Computed values

Calculations on ruthenium replacing niobium in fergusonite LuNbO4 (25% Ru substitution) with r2SCAN+rVV10 yield a net spin magnetisation per cell of 1 μB and a largest local spin magnetic moment μ_spin of 0.535 μB.